DFT results

1. GdHSe (space group P-6m2): r2SCAN theoretical min. direct gap 2.54 eV
2. Au<sub>4</sub>ZnAl (space group C2/c): r2SCAN partial DOS of Au 5d states at E<sub>F</sub> per eV and Au atom 0.071, partial DOS of Zn 3d states at E<sub>F</sub> per eV and Zn atom 0.006, partial DOS of Al 3p states at E<sub>F</sub> per eV and Al atom 0.35